At the r2SCAN+SOC level, SiSn (I213) shows a calculated band gap of 0.00 eV.

According to HSE06, the (11-20) surface of Y3Sc2 (R-3m) (5.1 Å film) has a calculated band gap of 0.00 eV.

At the HSE06 level, the (100) surface of SrPtZn (P4/nmm) (4.3 Å film) shows a calculated band gap of 0.00 eV.

At the mBEEF level, trigonal NiAl₅ (No. 164) shows a calculated band gap of 0.00 eV.

According to HSE06, the (11-20) surface of YZrB4 (P6/mmm) (9.6 Å film) has a calculated band gap of 0.00 eV.

At the HSE12 level, monoclinic CaV₂O₆ (No. 15) shows a calculated band gap of 5.32 eV.

At the mBEEF level, rhombohedral Nb₂W₅ (0001) (No. 166) (12.9 Å thick film) shows a calculated band gap of 0.00 eV.

At the r2SCAN+SOC level, the (10-10) surface of HfPo (P63/mmc) (6.4 Å film) (remark: doubtful: the gap is so narrow that the bands may be crossed or inverted) shows a calculated band gap of 0.14 eV.

At the HISS level, tetragonal VWSn (110) (No. 139) (6.7 Å thick film) shows a calculated band gap of 0.00 eV.

According to HSE06, SrGe2IBr5 (Cm) has a calculated band gap of 3.20 eV.

At the HSE06 level, triclinic Mo₂O₂ICl₇ (No. 1) shows a calculated band gap of 1.25 eV.

According to OFR2, Na3LaAs2 (C2/m) has a calculated band gap of 1.22 eV.

At the r2SCAN+SOC level, the (001) surface of NpSi (Cmcm) (17.0 Å film) shows a calculated band gap of 0.00 eV.

According to optB88-vdW, monoclinic Zr₂AlSi₂ (010) (No. 15) (7.8 Å thick film) has a calculated band gap of 0.00 eV.

At the HISS level, monoclinic Pb₅S₂SeTe₂ (010) (No. 12) (6.5 Å thick film) shows a calculated band gap of 0.70 eV.

According to SOGGA, Ba2CuNi3P8 (P-4m2) has a calculated band gap of 0.00 eV.

At the r2SCAN+rVV10 level, the (10-11) surface of Co2ZnSn4 (R-3m) (7.2 Å film) shows a calculated band gap of 0.00 eV.

According to HSE06, tetragonal Mn₂GeSe₄ (101) (No. 121) (10.1 Å thick film) (remark: not the ground state) has a calculated band gap of 1.92 eV.

According to rev-vdW-DF2, a 2D slab of monoclinic BiBr₃ (No. 14) (2-layer stack) has a calculated band gap of 2.78 eV.

According to HSE06, rhombohedral Ti₄Ir₃ (No. 148) has a calculated band gap of 0.00 eV.

According to optB88-vdW, trigonal Ca₂Cu₄SiGe (10-10) (No. 164) (3.5 Å thick film) has a calculated band gap of 0.00 eV.

According to HSE06, trigonal Sc₃RuPt₂ (10-10) (No. 164) (7.9 Å thick film) has a calculated band gap of 0.00 eV.

According to r2SCAN+rVV10, the (100) surface of Rh3Sn (I4/mmm) (5.9 Å film) has a calculated band gap of 0.00 eV.

According to HSE12s+SOC, Ta4NbMo2 (Cmmm) has a calculated band gap of 0.00 eV.

According to LDA, tetragonal Sc₂CrO₆ (No. 121) has a calculated band gap of 1.96 eV.

At the HSE06 level, monoclinic Zr₃TiO₈ (No. 8) shows a calculated band gap of 5.25 eV.

According to BEEF-vdW, orthorhombic Ba₃Pd₃GaSi₂Ge₆ (No. 42) has a calculated band gap of 0.00 eV.

According to HISS, the (010) surface of YScO4 (Cm) (7.1 Å film) has a calculated band gap of 4.81 eV.

At the HSE06 level, monoclinic FeSbSe (010) (No. 14) (12.1 Å thick film) shows a calculated band gap of 0.50 eV.

At the HSEsol level, trigonal RbFeMo₂O₈ (10-10) (No. 147) (4.9 Å thick film) (remark: not the ground state) shows a calculated band gap of 3.24 eV.

As measured, bulk HfB (cubic, Fm-3m) has a band gap of 0 eV (a metal, no gap). According to HSE06, the (100) surface of HfB (Cmcm) (10.5 Å film) has a calculated band gap of 0.00 eV.

At the r2SCAN+D3(BJ) level, tetragonal Ni₅SiSe₂ (No. 139) shows a calculated band gap of 0.00 eV.